mBJ predicts that KLi5F6 in C2/m has a mean electron mass of 0.81 m_e.